Calculated properties

amorphous TiO2 with 4.1 OH per nm², reaction O-H* + MoO2Cl2 → O-MoO2Cl* + HCl at a full inhibitor layer of aniline (bound by aniline + OH* → C6H6N* + H2O; 2.7 per nm²), less one molecule per cell,, 1.46 nm² cell, gas at 10 Pa by transition-state theory on rev-vdW-DF2//r²SCAN+rVV10 (remark: not checked against measurements; one patch of a glass that a learned potential made; with estimated vibrations) -> common logarithm of the forward reaction rate coefficient (per second, from the adsorbed state) at 400 °C 6.3
rutile TiO2 supercell (8 formula units) containing 1 oxygen vacancy and 2 Sc substituting for Ti, (110) film, biaxial strain ε = +2%, minimum-energy configuration among those sampled, Cm space group, ideal rutile coordinates with a ≤ b by DFT-PBEsol (remark: the same calculation in PBEsol on the r2SCAN+rVV10 structure missed its lab check; for one orientation of the dopants) -> clamped-ion permittivity ε∞,a 5.88, b-axis optical permittivity 5.88, optical permittivity ε∞ along c 6.58
ZB indium(III) arsenide, H(i) by DFT-HSE06 (remark: this method missed its lab check) -> highest stable charge state 1 e, q_min (lowest stable charge state) 0.00 e
gas-phase reaction Cu(acac)(SMe2) → Cu(acac) + Me2S, acac: acetylacetonato by PBE0-D3(BJ) (remark: this method missed its lab check) -> bond strength as the dissociation enthalpy at T = 298 K 130.4 kJ/mol, entropy change of the reaction at 298 K and 1 bar 150 J/(mol K)
CH3CHCHC adsorbed on the Al/Ir termination of IrAl(110) by optB88-vdW//rev-vdW-DF2 (remark: the same calculation in rev-vdW-DF2 missed its lab check) -> E_f (vs. CH4(g), H2(g)) 3.99 eV
α-cristobalite SiO2(101) at a single-silanol coverage of 4.9 groups/nm², etch step (*O)3Si(NH2) + HCl(g) → (*O)2SiCl(NH2) + *OH (HCl breaking the Si-O back bond), simulation box with 1.63 nm² in-plane area by HSE06-D3(BJ)//r²SCAN+rVV10 (remark: r2SCAN+rVV10 missed its lab check on barriers) -> E_act (adsorbed reactants → TS) 1.49 eV, ΔE‡ measured from the separated reactants 1.09 eV, reverse barrier height 0.09 eV, largest energy rise from any state to a later one on the reaction profile (overall barrier) 1.49 eV
NF3 on the bare AlN(10-10) surface, coverage 1.08 × 10¹⁴ cm⁻², molecular state by r²SCAN+rVV10 (remark: at best metastable, as a reacted form is lower in r2SCAN+rVV10) -> surface distortion energy 0.02 eV, ΔE_def of the adsorbate 0.03 eV, interaction energy of the strained adsorbate and surface in the distortion/interaction analysis -0.59 eV, nonlocal correlation contribution to the adsorption energy (dispersion) -0.19 eV, zero-point vibrational energy difference upon adsorption 0.04 eV, ω_max of the adsorbate (harmonic) 1072 cm⁻¹
gaseous SbI3, name: antimony triiodide by r²SCAN-D4//ωB97X-D3(BJ) (remark: not checked against measurements; probably a little low, as the bonds to iodine come out too short) -> EA (vertical) 1.10 eV, anion vertical electron detachment energy (VEDE) 3.36 eV
the gas-phase ion-pair formation e⁻ + Ge(O)Me → GeMe⁺ + O⁻ + e⁻ by ωB97M-V//ωB97X-D3(BJ) (remark: not checked against measurements) -> thermochemical threshold Eth(0 K) 9.96 eV
bare Cu(111), reaction Hf(NMe2)4 → C8H23HfN4* + H* (by C-H scission; Hf(NMe2)4 = tetrakis(dimethylamido)hafnium) at a full inhibitor layer of pyridine (bound by pyridine → C5H4N* + ½ H2; 4.7 per nm²), 1.48 nm² cell by rev-vdW-DF2//r²SCAN+rVV10 (remark: not checked against measurements; a product has no bond to the surface, and might desorb; the inhibitors move aside, over an unknown barrier) -> energy change of reaction from isolated reactants to adsorbed products 1.63 eV
SiF2N(CH3)2 adsorbed on the Ni/Si termination of NiSi(111) by r²SCAN+rVV10//rev-vdW-DF2 (remark: the same calculation in rev-vdW-DF2 missed its lab check) -> formation energy referenced to gas-phase CH4, NH3, SiH4, HF and H2 -2.95 eV
nitrogen vacancy near the Al2O3/Al0.25Ga0.75N(0001) interface, 6.1 Å into the Al0.25Ga0.75N from interface 2, the N face, (000-1), of Al0.25Ga0.75N against Al2O3, at a site bonded to 1 Al + 3 Ga, Fermi level at the VBM of Al0.25Ga0.75N, against N2 molecules by HISS (remark: one site in one model; not checked against measurements) -> E_f (q = +3) -0.73 eV, E_f (q = +2) 0.29 eV, E_f (q = +1) 1.26 eV, E_f (q = 0) 5.11 eV, E_f (q = -1) 9.18 eV
Cl on O's site in amorphous Ga-Zn oxide (Ga:Zn = 1:1), at an O site originally bonded to Ga at 1.83 Å, Ga at 1.84 Å, Zn at 1.98 Å, Fermi level at the conduction band minimum, against ½Cl2 and ½O2 by DFT-r2SCAN (remark: a learned potential made the glass; not checked against measurements; one site in one model; the ion has left its site, so it's more like an interstitial near a neutral vacancy) -> E_f (q = -1) 2.97 eV
Al3NiY (#62), geometry optimized at the r²SCAN level, axis convention b < a < c by r²SCAN+SOC -> resistivity–mean free path product for transport along a, constant-λ approximation 31.7 ×10⁻¹⁶ Ω m², ρ₀λ product along b (constant mean free path approximation) 9.87 ×10⁻¹⁶ Ω m², (ρ₀λ)_c, constant mean free path 43.7 ×10⁻¹⁶ Ω m², constant-mean-free-path ρλ (harmonic mean over the three principal axes) 19.3 ×10⁻¹⁶ Ω m²
Yb-for-Li substitution at a (11-20)-plane 180° domain wall in the R3c phase of LiNbO3, Y wall, defect charge +2 e, site (0.25, 0.25, 0.25) of the paraelectric rhombohedral parent cell, A_wall = 82 Å² per defect by r²SCAN+rVV10 (remark: not checked against measurements; uncorrected for its images' field, which can attract the wall) -> domain-wall step barrier through the defect, easier direction 0.188 eV, barrier to the wall stepping through the defect in the less favourable direction 0.195 eV, maximum cumulative energy rise as the domain wall passes the defect, easier direction 0.272 eV, overall DW propagation barrier across the defect site (harder direction) 0.289 eV
polar orthorhombic (Pca21) HfO2 with Pb on 9.38% of the cation sites and compensating vacancies on 4.69% of the O sites, stress-free, one quasi-random Hf29Pb3O61 cell by r²SCAN+rVV10 (remark: not checked against measurements) -> a-axis lattice constant 5.282 angstrom, cell length b 5.009 angstrom, unit-cell edge c 5.107 angstrom
gaseous SbOBr3, name: tribromooxoantimony by binary-encounter-Bethe (BEB) theory on Hartree-Fock orbitals with an ωB97M-V threshold (remark: not checked against measurements) -> total electron ionization cross section at 100 eV 15.5 Å², total electron ionization cross section at 200 eV 11.9 Å², total electron ionization cross section at 500 eV 6.81 Å², total electron ionization cross section at 1000 eV 4.07 Å²
monoclinic HfO2 (P21/c), Ba on Hf's site, net spin 1 μB at charge +1 and 0 μB at charge 0 by DFT-r2SCAN (remark: from an extrapolated curve; such barriers missed their lab check, and real ones can be far lower) -> classical e⁻ capture barrier (CCD curve crossing, q_initial = +1) 1.65 eV
ZnO (P63mc), Ca on Zn's site at the I2 stacking fault on (0001), charge 0 by PBEsol on r²SCAN geometries (remark: not checked against measurements) -> ΔE_seg (site adjacent to the fault plane, nearest position, negative = segregation favored) 0.028 eV, E_seg at the most stable site near the fault, negative for binding -0.004 eV
Ti2CN (#141), vacancy-assisted Al migration, ordered alloy, substitutional on the Ti site, paired with a Ti vacancy by optB86b-vdW on r²SCAN geometries (remark: not checked against measurements) -> binding energy of the solute–vacancy pair (positive values mean binding) 0.03 eV
the first intermediate in the aqueous cleavage of the Si-N bond of Si(NH2)2-NH in the ring Si(NH2)2NH(SiH2NH)2 (a cluster model of silicon nitride) by water, 3 further explicit waters, in pure water, associative path; at this point: adduct by B3LYP-D4/C-PCM -> d(Si–N) for the bond to the leaving group 1.830 angstrom, d(Si–O) of the new bond 1.706 angstrom, angle subtended at the central atom by the added group and the leaving group 94 degrees
regular Si-O bond near the interface of SiO2 on Si0.75Ge0.25(001) strained to Si, 0.8 Å into the amorphous SiO2 from interface 1, total charge 0, reaction: Si-O + H2 → Si-H + H-O by r²SCAN + harmonic transition-state theory (remark: one path at one site in one model; only H's modes are counted; no tunnelling; not checked against measurements) -> forward-rate isotope ratio, H over D, at T = 125 °C 1.1, forward-rate isotope ratio, H over D, at T = 400 °C 1.5, H/D KIE for the reverse step at 125 °C 3.1, H/D KIE for the reverse step at 400 °C 2.2
NiSi2 (nickel disilicide) (#225), Cl(i) by RPBE (remark: not checked against measurements; the real crystal may never be dilute in its defects; a host atom left its site as it relaxed; may depend on the cell's size) -> formation energy relative to the most stable Cl site in the extreme Ni-rich limit, where a native defect has zero formation energy 2.45 eV, formation energy relative to the most stable Cl site in the extreme Si-rich limit, where a native defect has zero formation energy 1.80 eV, formation energy above that of the most favorable Cl site, for chemical potentials at the middle of their allowed range 2.13 eV
anatase-type TiO2 with S occupying 1 of the O sites in 8 formula units, stress-free, space group Cm, the ideal anatase cell's axes a ≤ b, single domain at 0 K and fixed strain by DFT (LDA) (remark: the same calculation in r2SCAN+rVV10 missed its lab check; a very soft mode makes the permittivity uncertain along one axis; functionals give different space groups; the cell is polar, so this may be a frozen ferroelectric's response) -> avg. static dielectric constant κ 82.1, static relative permittivity along the a axis 39.7, static dielectric constant along b 178, static relative permittivity along the c axis 28.1
the aqueous equilibrium [Ga(H2O)6]³⁺ + H3SiO4⁻ ⇌ [Ga(H3SiO4)(H2O)5]²⁺ + H2O, ligand, in any protonation state: silicate by r²SCAN-D4/SMD//B3LYP-D4 with no outer waters (remark: the same calculation in ωB97M-V/SMD missed its lab check; the method's mean absolute error on like measurements is 8.8 log units) -> binding constant expressed as log10 K at 25 °C 20.3
amorphous InGaZnO4, O atom (bonded to 1 In, 1 Ga and 2 Zn; 3.51 Å from the defect) at interstitial H (charge -1; as a hydroxyl; nearest metals Zn at 2.2 Å, Zn at 2.3 Å, Ga at 2.4 Å, In at 2.7 Å and In at 3.0 Å) by DFT-r2SCAN (remark: not checked against measurements; a learned potential made the glass; it may ionize in a larger cell; metals trap two of the electrons, and in HSE06 such forms are almost never as stable as charge +1; includes a lasting rearrangement of the glass; without the cell's charged background, about 0.2 eV higher per unit of positive charge; with the core hole its sign may differ) -> initial-state O 1s binding energy relative to the average for oxygen in the defect-free film -0.18 eV, initial-state O 1s core-level binding energy shift relative to the same atom in the defect-free structure 0.08 eV
aqueous cleavage of the Si-O bond of Si(CH3)-O at a corner of the cage Si4O6, whose other corners bear H (a cluster model of a low-k organosilicate) by acid hydrolysis with H3O⁺, adduct-free direct pathway, 1 M etchant, 3 added explicit waters by ωB97M-V/SMD//B3LYP-D4 (remark: this method missed its lab check; probably too high, as the hydronium must stay beside the bond) -> ΔEel(separated reactants → reactant complex) -30.0 kJ/mol, electronic energy of the transition state relative to the separated reactants (Si-O forms, Si-O breaks and 2 H transfers) 27.4 kJ/mol, ΔEel(separated reactants → product complex) -77.3 kJ/mol
formation of the Ta(NH2)⁺/NH2⁻ ion pair in electron collisions with free Ta(NH2)2 molecules by CCSD(T)//ωB97X-D3(BJ) (remark: not checked against measurements; a ground state's spin is unsure) -> thermochemical threshold Eth(0 K) 10.65 eV
gaseous PEt3, name: triethylphosphine by PBE0-D3(BJ)//ωB97X-D3(BJ) (remark: not checked against measurements) -> AIE 7.30 eV
polar Pca2₁ phase of HfO2 with 6.25 cat.% In and 6.25 cat.% Ta, zero stress, one Hf28In2Ta2O64 special quasirandom structure (SQS) by r²SCAN+rVV10 -> crystallographic density 10.373 g/cc, effective polar optical phonon frequency 309 cm⁻¹
H-transfer step from adsorbed NHNH to the Ru(0001) surface, NHNH* → NHN* + H* by RPBE//rev-vdW-DF2 -> transition-state energy relative to the adsorbed reactant 1.03 eV, transition-state energy relative to the gas-phase reactant -0.61 eV
Ba–Hf pair (neutral atoms, isolated), lowest state identified, spin-unrestricted SCF by scalar-relativistic r²SCAN -> number of unpaired electrons (nα − nβ) at r = 1.1 Å 2, number of unpaired electrons (nα − nβ) at r = 1.2 Å 2, number of unpaired electrons (nα − nβ) at r = 1.3 Å 4, number of unpaired electrons (nα − nβ) at r = 1.4 Å 4, number of unpaired electrons (nα − nβ) at r = 1.5 Å 4, number of unpaired electrons (nα − nβ) at r = 1.6 Å 4